First-principles data

## the reaction HCOOH* → COOH* + H* on Mo(321) precovered with 9.0 CO per nm², 1.11 nm² cell
harmonic transition-state theory on rev-vdW-DF2 results
remark: this method missed its lab check on clean surfaces' barriers; the layer has a lower arrangement that the search missed; the layer rearranges into a higher form than its reference, and a lower one may exist; the search may have missed a lower arrangement of the layer; any barrier to entering the layer is left out
log10(sr) at 300 °C, with sr the reactive sticking coefficient without blocking by the layer: 0.0

## reaction Ru(Me-amd)2(CO)2* → Ru(CH3NC(CH3)NCH2)(Me-amd)(CO)2* + H* on Ru(0001) precovered with 12.6 Si per nm², 1.59 nm² cell, Me-amd: N,N'-dimethylacetamidinate
harmonic transition-state theory on r²SCAN+rVV10//rev-vdW-DF2 results
remark: the same calculation in rev-vdW-DF2 missed its lab check on clean surfaces' barriers; the layer has a lower arrangement that the search missed; the surface itself rearranges; the search may have missed a lower arrangement of the layer
log10 γ at 300 °C, γ = reaction probability per gas-surface collision: -2.2